Within PBEsol+DMFT, CoNiCu2 in P3m1 is found to have a largest paramagnetic-state d-shell local moment at long times of 0.941 Bohr magnetons and a maximum instantaneous local moment of a d shell of 1.636 Bohr magnetons.
Sb substituting for Si (next to 3 Co and 1 Ni) in Hf2CoNiSi2 in R3m (1 in 8) was studied in PBEsol+DMFT, where its largest paramagnetic-state d-shell local moment at long times equals 0.322 Bohr magnetons and its maximum instantaneous local moment of a d shell equals 1.383 Bohr magnetons.
cobaltous chromate in Cmcm was studied in PBEsol+DMFT, where its largest paramagnetic-state d-shell local moment at long times equals 1.374 Bohr magnetons, its maximum instantaneous local moment of a d shell equals 1.818 Bohr magnetons and its quasiparticle mass renormalisation equals 2.538.
LaRu2GeP in I4mm was studied in PBEsol+DMFT, where its largest paramagnetic-state d-shell local moment at long times equals 0.062 Bohr magnetons, its maximum instantaneous local moment of a d shell equals 1.455 Bohr magnetons and its quasiparticle mass renormalisation equals 1.073.
A neutral V vacancy in VPO4F in C2/c (28-atom cell) was studied in PBEsol+DMFT, where its largest paramagnetic-state d-shell local moment at long times equals 0.028 Bohr magnetons and its maximum instantaneous local moment of a d shell equals 1.425 Bohr magnetons.
Antimony at the palladium position (Sb_Pd) in Cu3Au-type Cu3Pd (1 of 8 replaced) was studied in PBEsol+DMFT, where its largest paramagnetic-state d-shell local moment at long times equals 0.000 Bohr magnetons and its maximum instantaneous local moment of a d shell equals 0.591 Bohr magnetons.
The (110) facet of CoCr2Ge in F-43m (4.0 Å thick film) was studied in PBEsol+DMFT, where its largest paramagnetic-state d-shell local moment at long times equals 1.019 Bohr magnetons, its maximum instantaneous local moment of a d shell equals 2.286 Bohr magnetons and its quasiparticle mass renormalisation equals 1.828.
Within PBEsol+DMFT, the (100) facet of Ag3CoCu2 in C2/m (4.1 Å thick film) is found to have a largest paramagnetic-state d-shell local moment at long times of 1.557 Bohr magnetons, a maximum instantaneous local moment of a d shell of 1.793 Bohr magnetons and a quasiparticle mass renormalisation of 5.315.
Co substituting for Ga in wurtzite GaN in P63mc (1 in 18) was studied in PBEsol+DMFT, where its largest paramagnetic-state d-shell local moment at long times equals 3.614 Bohr magnetons and its maximum instantaneous local moment of a d shell equals 3.663 Bohr magnetons.
A neutral copper-on-manganese antisite (Cu_Mn) in CuMnTe2 in P-4m2 (32-atom host supercell) was studied in PBEsol+DMFT, where its largest paramagnetic-state d-shell local moment at long times equals 4.165 Bohr magnetons and its maximum instantaneous local moment of a d shell equals 4.243 Bohr magnetons.
Within PBEsol+DMFT, Fe4Pt2Pd in I4mm is found to have a largest paramagnetic-state d-shell local moment at long times of 2.375 Bohr magnetons and a maximum instantaneous local moment of a d shell of 2.662 Bohr magnetons.
γ-N3Nb4 was studied in PBEsol+DMFT, where its largest paramagnetic-state d-shell local moment at long times equals 0.095 Bohr magnetons and its maximum instantaneous local moment of a d shell equals 1.629 Bohr magnetons.
Within PBEsol+DMFT, a neutral Y-on-Mn antisite in MnYBaS4 in P21/m (28 atoms/cell) is found to have a largest paramagnetic-state d-shell local moment at long times of 3.750 Bohr magnetons and a maximum instantaneous local moment of a d shell of 3.887 Bohr magnetons.
Within PBEsol+DMFT, selenium at the sulfur position (Se_S) (4-fold site) in Ni2S6Ta9 in P-62m (16.7% Se doping) is found to have a largest paramagnetic-state d-shell local moment at long times of 0.058 Bohr magnetons and a maximum instantaneous local moment of a d shell of 1.091 Bohr magnetons.
Germanium at the silicon position (Ge_Si) (next to 6 Fe, 1 Ir and 6 Si) in Fe3IrSi4 in R3 (1 of 16 replaced) was studied in PBEsol+DMFT, where its largest paramagnetic-state d-shell local moment at long times equals 0.568 Bohr magnetons and its maximum instantaneous local moment of a d shell equals 1.700 Bohr magnetons.
HfMnIr2 in Fm-3m was studied in PBEsol+DMFT, where its largest paramagnetic-state d-shell local moment at long times equals 4.017 Bohr magnetons and its maximum instantaneous local moment of a d shell equals 4.110 Bohr magnetons.
NaO6RuSr3 in R-3c was studied in PBEsol+DMFT (remark: not the ground state), where its largest paramagnetic-state d-shell local moment at long times equals 2.385 Bohr magnetons and its maximum instantaneous local moment of a d shell equals 2.696 Bohr magnetons.
Within PBEsol+DMFT, Fe3CoP4 in Pm is found to have a largest paramagnetic-state d-shell local moment at long times of 0.304 Bohr magnetons and a maximum instantaneous local moment of a d shell of 1.630 Bohr magnetons.
Within PBEsol+DMFT, CrZn4 in I4/m is found to have a largest paramagnetic-state d-shell local moment at long times of 3.534 Bohr magnetons and a maximum instantaneous local moment of a d shell of 3.721 Bohr magnetons.
Within PBEsol+DMFT, Al7Cu4NiO16 in Cmm2 (near configuration) is found to have a largest paramagnetic-state d-shell local moment at long times of 0.951 Bohr magnetons and a maximum instantaneous local moment of a d shell of 1.355 Bohr magnetons.
The (010) facet of Co5Ir in Cm (3.8 Å thick film) was studied in PBEsol+DMFT, where its largest paramagnetic-state d-shell local moment at long times equals 1.549 Bohr magnetons, its maximum instantaneous local moment of a d shell equals 1.867 Bohr magnetons and its quasiparticle mass renormalisation equals 3.711.
Within PBEsol+DMFT, perovskite H3LiNi is found to have a largest paramagnetic-state d-shell local moment at long times of 0.029 Bohr magnetons and a maximum instantaneous local moment of a d shell of 0.954 Bohr magnetons.
YCo2P2 in P4/nmm was studied in PBEsol+DMFT, where its largest paramagnetic-state d-shell local moment at long times equals 0.327 Bohr magnetons, its maximum instantaneous local moment of a d shell equals 1.416 Bohr magnetons and its quasiparticle mass renormalisation equals 1.440.
Within PBEsol+DMFT, Mg substituting for In (next to 6 Cu) in CoCuIn2 in P6/mmm (1 in 18) is found to have a largest paramagnetic-state d-shell local moment at long times of 0.819 Bohr magnetons and a maximum instantaneous local moment of a d shell of 1.567 Bohr magnetons.
Within PBEsol+DMFT, chromium at the tantalum position (Cr_Ta) in ditantalum pentoxide in Cmmm (1 of 8 replaced) is found to have a largest paramagnetic-state d-shell local moment at long times of 1.072 Bohr magnetons and a maximum instantaneous local moment of a d shell of 1.825 Bohr magnetons.
Within PBEsol+DMFT, Ni2AuSn2Sb2 in R-3m is found to have a largest paramagnetic-state d-shell local moment at long times of 0.056 Bohr magnetons, a maximum instantaneous local moment of a d shell of 0.959 Bohr magnetons and a quasiparticle mass renormalisation of 1.129.
The (001) facet of Rh2Ta in Cmcm (9.7 Å thick film) was studied in PBEsol+DMFT, where its largest paramagnetic-state d-shell local moment at long times equals 0.067 Bohr magnetons, its maximum instantaneous local moment of a d shell equals 1.259 Bohr magnetons and its quasiparticle mass renormalisation equals 1.084.
The (100) surface of Bi2CuO4 in I4/mmm (5.9 Å film) was studied in PBEsol+DMFT, where its largest paramagnetic-state d-shell local moment at long times equals 0.216 Bohr magnetons, its maximum instantaneous local moment of a d shell equals 0.878 Bohr magnetons and its quasiparticle mass renormalisation equals 1.138.
The (101) surface of CoPd4Al5 in P4/mmm (5.8 Å film) was studied in PBEsol+DMFT, where its largest paramagnetic-state d-shell local moment at long times equals 0.263 Bohr magnetons, its maximum instantaneous local moment of a d shell equals 1.359 Bohr magnetons and its quasiparticle mass renormalisation equals 1.145.
Within PBEsol+DMFT, molybdenum at the chromium position (Mo_Cr) in CrFe3Nb2 in R-3m (1 of 4 replaced) is found to have a largest paramagnetic-state d-shell local moment at long times of 0.431 Bohr magnetons and a maximum instantaneous local moment of a d shell of 1.974 Bohr magnetons.
Within PBEsol+DMFT, B2CrIr5Sc2 in P4/mbm is found to have a largest paramagnetic-state d-shell local moment at long times of 3.173 Bohr magnetons and a maximum instantaneous local moment of a d shell of 3.461 Bohr magnetons.
Within PBEsol+DMFT, CoNi3Pt4 in C2/m is found to have a largest paramagnetic-state d-shell local moment at long times of 1.675 Bohr magnetons and a maximum instantaneous local moment of a d shell of 1.928 Bohr magnetons.